DFT results

When the band of the rock of CH3 bonded to Si (mixed with the antisymmetric Si-C stretch of CH3 bonded to Si; the 2nd highest in wavenumber of 3 such; 2 modes per cell) at the reacting site after the step Hf-O-H* + SiMe3(NMe2) → Hf-O-SiMe3* + HNMe2 (earlier: HfCl4 binds at O-H and loses Cl as HCl, then H2O replaces the grafted group's Cl with OH, releasing HCl (three times)) on α-cristobalite SiO2(101) slab bearing 4.9 single silanols (≡Si-OH) per square nanometer of surface (simulation cell of 1.6 nm²) is calculated with DFT-PBEsol (remark: such values missed their lab check in r2SCAN+rVV10; another conformer than in r2SCAN+rVV10; the product may have lower forms), the harmonic wavenumber (intensity-weighted mean) is 736 cm-1.